First-principles data

[RPBE//r2SCAN+rVV10] amorphous form of AlF3, reaction Al* + 3 F* → Al vacancy + AlF3(g) at a top Al atom (originally bonded to 5 F), A = 1.39 nm² per surface cell (remark: not checked against measurements; one site of one small amorphous model): ΔE_des of the etch product = 2.43 eV